Calculated properties

At the r2SCAN level, a (20$\bar{1}$) slab of Cd1 Cu2 Pb1 S1 Se3 (space group Cm) shows a surface formation energy of 0.33 J m-2. According to r2SCANh, Ag7 Al8 Cd16 Li1 S32 (space group I$\bar{4}$2m) has a net magnetic moment μ of 0.00 μB per atom. At the r2SCAN+rVV10 level, La5 Li4 O12 Sr3 (space group Pm) shows a bulk modulus B of 117 GPa. According to r2SCAN+rVV10, a (011) slab of As1 Hf1 Se1 (space group Immm) has an E$_{vac}$ − E$_F$ of 5.05 eV. According to r2SCANh, Cd1 O32 Si8 Zn15 (space group P1) has a cell volume per atom of 12.5 Å³/atom. According to r2SCAN, Sc2CoIr5B2 (space group P4/mbm) (no spin) has a mass per unit volume of 14.41 g/cm^3, an atomization energy per atom of 6.74 eV per atom and a DOS at the Fermi level of 0.673 per eV per atom. According to r2SCAN, FeCo3Ge (space group Cmcm) has a maximum on-site magnetic moment of 3.02 μ_B, a saturation magnetic polarisation J$_s$ of 1.54 T, an abs((N_↑ − N_↓)/(N_↑ + N_↓)) at E$_F$ of 37 % and a lowest energy among non-FM spin configurations, referenced to FM of 111 meV per magnetic atom. According to r2SCAN+rVV10, Cu3 Nb1 Se2 Te2 (space group Cmm2) has a G of 26 GPa and a Young's modulus E of 64 GPa.